{"compound": "IrZnF₆", "space_group": "R-3", "system": "Sb_Ir, 1 of 4 replaced", "method": "SOGGA", "net spin moment of the cell [μB]": 2, "largest spin moment on one atom [μB]": 0.476}
{"compound": "YInO3", "space_group": "P63cm", "system": "W substituting for In, 1 in 6", "method": "N12", "net spin moment of the cell [μB]": 0.918, "largest spin moment on one atom [μB]": 0.591}
{"compound": "SnHfCd₂O₆", "space_group": "R3", "system": "Al_Sn, 1 of 4 replaced", "method": "r2SCAN+rVV10", "net spin moment of the cell [μB]": 1, "largest spin moment on one atom [μB]": 0.121}
{"compound": "Mn₂PbI₆", "space_group": "C2/m", "system": "V_I× (next to 1 Mn and 2 Pb), supercell of 36 atoms", "method": "BEEF-vdW", "net spin moment of the cell [μB]": 39, "largest spin moment on one atom [μB]": 4.401}
{"compound": "Al₄Ga₂InN₇", "space_group": "R3m", "system": "V_Al× (site 3 of 4), supercell of 42 atoms", "method": "optB88-vdW", "remark": "doubtful: the moment doesn't fit the electron count, so bands are partly filled on this k-mesh", "net spin moment of the cell [μB]": 2.75, "largest spin moment on one atom [μB]": 0.439}
{"compound": "Pt₂CuCa₇O₁₂", "space_group": "C2", "system": "Bi_Pt, 1 of 4 replaced", "method": "r2SCAN", "net spin moment of the cell [μB]": 1, "largest spin moment on one atom [μB]": 0.622}
{"compound": "BaPd2S4", "space_group": "P21/m", "system": "Bi substituting for S (next to 1 S), 1 in 16", "method": "GAM", "net spin moment of the cell [μB]": 1, "largest spin moment on one atom [μB]": 0.322}
{"compound": "GaIn₅P₄As₂", "space_group": "P3m1", "system": "Asᵢ×, supercell of 36 atoms", "method": "HSE06", "remark": "doubtful", "net spin moment of the cell [μB]": 0.000, "largest spin moment on one atom [μB]": 0.000}
{"compound": "1T-vanadium(IV) selenide", "system": "Si_Se, 1 of 18 replaced", "method": "HSE03", "net spin moment of the cell [μB]": 10.58, "largest spin moment on one atom [μB]": 1.652}
{"compound": "VCsCl₆", "space_group": "F-43m", "system": "Se_Cl, 1 of 24 replaced", "method": "PBEsol", "net spin moment of the cell [μB]": 1, "largest spin moment on one atom [μB]": 0.297}
{"compound": "PdGd₂BaO₅", "space_group": "P4/mbm", "system": "Ca_Ba, 1 of 4 replaced", "method": "PBEsol", "net spin moment of the cell [μB]": 56, "largest spin moment on one atom [μB]": 6.830}
{"compound": "MnLaCsCl₆", "space_group": "P312", "system": "In_Mn, 1 of 6 replaced", "method": "PBEsol", "net spin moment of the cell [μB]": 26, "largest spin moment on one atom [μB]": 4.449}
{"compound": "alpha-lead(IV) oxide", "system": "Li_Pb, 1 of 8 replaced", "method": "r2SCAN+rVV10", "net spin moment of the cell [μB]": 3.031, "largest spin moment on one atom [μB]": 0.809}
{"compound": "Zn₇MgO₈", "space_group": "C2/m", "system": "Ni_Zn (site 1 of 4), 1 of 21 replaced", "method": "r2SCAN+rVV10", "net spin moment of the cell [μB]": 2, "largest spin moment on one atom [μB]": 1.655}
{"compound": "Al₇NAs₆", "space_group": "R3", "system": "Mg_Al (site 1 of 3), 1 of 21 replaced", "method": "AK13", "remark": "doubtful", "net spin moment of the cell [μB]": 0.998}
{"compound": "HgPb₂S₂I₂", "space_group": "C2/m", "system": "V_Pb×, supercell of 35 atoms", "method": "rVV10", "remark": "doubtful", "net spin moment of the cell [μB]": 0.426, "largest spin moment on one atom [μB]": 0.212}
{"compound": "LaVO4", "space_group": "P21/c", "system": "Ti substituting for La, 1 in 4", "method": "AM05", "net spin moment of the cell [μB]": 1, "largest spin moment on one atom [μB]": 0.396}
{"compound": "NiCl2", "space_group": "P63mc", "system": "Al substituting for Ni, 1 in 18", "method": "MN15", "net spin moment of the cell [μB]": 33, "largest spin moment on one atom [μB]": 1.571}
{"compound": "Ta₂Bi₄O₁₁", "space_group": "P-1", "system": "Cd_Bi (site 3 of 4), 1 of 8 replaced", "method": "PBEsol", "remark": "doubtful: the cell isn't fully relaxed", "net spin moment of the cell [μB]": 1, "largest spin moment on one atom [μB]": 0.153}
{"compound": "CaP₄", "space_group": "P2₁/c", "system": "V_P× (3-fold site), supercell of 30 atoms", "method": "LAK", "net spin moment of the cell [μB]": 1, "largest spin moment on one atom [μB]": 0.258}
{"compound": "RuLaBa₂O₆", "space_group": "P-1", "system": "Hf_La, 1 of 4 replaced", "method": "r2SCAN", "remark": "not the ground state", "net spin moment of the cell [μB]": 11, "largest spin moment on one atom [μB]": 1.722}
{"compound": "Lu2Si2O7", "space_group": "C2/m", "system": "Ta substituting for Lu, 1 in 6", "method": "OFR2", "net spin moment of the cell [μB]": 2, "largest spin moment on one atom [μB]": 1.368}
{"compound": "Hf3GeO8", "space_group": "P2/m", "system": "neutral Hf vacancy (site 2 of 2), 24-atom cell", "method": "PBEsol", "remark": "doubtful: the moment doesn't fit the electron count, so bands are partly filled on this k-mesh", "net spin moment of the cell [μB]": 3.871, "largest spin moment on one atom [μB]": 0.684}
{"compound": "MoCaSr₂O₆", "space_group": "P2₁/c", "system": "Ag_Ca, 1 of 4 replaced", "method": "AM05", "net spin moment of the cell [μB]": 0.959, "largest spin moment on one atom [μB]": 0.359}
{"compound": "Cd₃Mg₂Se₂Te₃", "space_group": "Imm2", "system": "V_Cd× (site 1 of 3), supercell of 30 atoms", "method": "r2SCAN", "remark": "doubtful: the moment doesn't fit the electron count, so bands are partly filled on this k-mesh", "net spin moment of the cell [μB]": 1.51, "largest spin moment on one atom [μB]": 0.293}
{"compound": "ZrMo₂O₈ (zirconium(IV) molybdate)", "space_group": "C2/m", "system": "Ta_Mo, 1 of 8 replaced", "method": "r2SCAN+rVV10", "net spin moment of the cell [μB]": 1, "largest spin moment on one atom [μB]": 0.782}
{"compound": "2H-tungsten telluride", "system": "Al_W, 1 of 8 replaced", "method": "r2SCAN+rVV10", "remark": "doubtful: the moment doesn't fit the electron count, so bands are partly filled on this k-mesh", "net spin moment of the cell [μB]": 0.778, "largest spin moment on one atom [μB]": 0.163}
{"compound": "Al₃In₅P₃As₅", "space_group": "Pm", "system": "V_As× (site 4 of 5), supercell of 32 atoms", "method": "AK13", "net spin moment of the cell [μB]": 0.999, "largest spin moment on one atom [μB]": 0.130}
{"compound": "Cd3HgSe4", "space_group": "Pm", "system": "Au substituting for Cd (site 1 of 3), 1 in 12", "method": "DD-RSH-CAM", "remark": "doubtful", "net spin moment of the cell [μB]": 1}
{"compound": "SrBaSi", "space_group": "F-43m", "system": "V_Sr×, supercell of 24 atoms", "method": "r2SCAN+D4", "net spin moment of the cell [μB]": 2, "largest spin moment on one atom [μB]": 0.275}
{"compound": "rock-salt CaO", "space_group": "Fm-3m", "system": "K substituting for Ca, 1 in 16", "method": "r2SCAN+rVV10", "net spin moment of the cell [μB]": 1, "largest spin moment on one atom [μB]": 0.128}
{"compound": "Li₃Cs₂Br₅", "space_group": "C2/m", "system": "Te_Br (4-fold site), 1 of 15 replaced", "method": "r2SCAN+D3(BJ)", "net spin moment of the cell [μB]": 1, "largest spin moment on one atom [μB]": 0.334}